bilayer of BiTeCl (Te-Bi-Cl from the bottom) on BiTeCl (Cl-Bi-Te from the bottom) in AcB BaC stacking, stacking written from the bottom layer up, anion sites capitalized; rev-vdW-DF2 (remark: not checked against measurements; sensitive to the choice of valence shells); energy of this stacking minus that of AcB CbA stacking: 91.49 meV per unit cell; van der Waals gap (distance between facing atomic planes): 4.002 Å
a bilayer of PtSSe (S-Pt-Se from the bottom) on PtSSe (Se-Pt-S from the bottom) midway between AcB CbA and AcB AcB stacking, sites lettered from the bottom, anions in capitals; rev-vdW-DF2 (remark: not checked against measurements; sensitive to the choice of valence shells); energy of this stacking minus that of AcB CbA stacking: -0.85 meV per unit cell; van der Waals gap (distance between facing atomic planes): 2.882 Å